{"formula": "Cs2WF4Cl2", "sg": "P4/mmm", "xc": "PET-MAD-S 1.6 (machine-learned potential)", "remark": "doubtful: it relaxed to a cell whose proportions differ from the given one's by over 8%", "formation energy [eV/atom]": -2.0}